Simulation summary

formula & space group & method & plasma frequency ω_p [eV] & √⟨v_F²⟩ [×10⁵ m/s] & ρλ [×10⁻¹⁶ Ω m²] & smallest intraband plasma frequency [eV] & highest plasma frequency ω_p in any direction [eV] & electrical resistivity times electron mean free path (ρ·λ) for transport along the best axis [×10⁻¹⁶ Ω m²] \\
\hline
BaGeSb & P-6m2 & r2SCAN+rVV10 & 4.48 & 7.77 & 19.8 & 3.69 & 4.83 & 17.7 \\
Ta4MnNi & I422 & r²SCAN & 2.86 & 2.59 & 17.0 & 2.69 & 3.19 & 13.8 \\